Simulation summary

Q: What does LAK on r2SCAN geometries give for GaN (P63mc) with Sb on 6.25% of the N sites (2.7×10²¹ cm⁻³) (periodic array of neutral dopants, at the undoped r2SCAN lattice, no spin-orbit coupling) (remark: not checked against measurements; the valence band edge is ill-defined)?
A: The computed mean energy of the Sb p level in the gap above the valence band edge is 0.43 eV, the computed Sb p gap-state band bottom, measured from the valence-band maximum is -0.52 eV, the computed top of the Sb p level in the gap, above the valence band edge is 0.93 eV, the occupancy of the Sb p level in the band gap is 100 % and the share on Sb of the Sb p level in the gap is 38 %.